First-principles data

Formula; Case; Theory; Remark; Quadrupole coupling C_Q of ⁶⁷Zn [MHz]; Field-gradient asymmetry η
a-InGaZnO4 model prepared by cooling at 3 K/ps; "Zn atom (with a share of the trapped electrons; neighbours O at 2.08, 2.09 and 2.12 Å; nearest metal Ga at 2.38 Å; 4.52 Å from the defect) at interstitial H (charge -1; as a hydroxyl; nearest metals Zn at 2.5 Å, Ga at 2.7 Å, Ga at 2.8 Å, Zn at 2.8 Å and In at 2.9 Å)"; LAK on r²SCAN geometries; "such values missed their lab check; a learned potential made the glass; metals trap two of the electrons, and in HSE06 such forms are almost never as stable as charge +1"; -20.4; 0.80